Simulation summary

CdZrN2 (P3m1) / r2SCAN meta-GGA / Θ_D (elastic): 410.0 K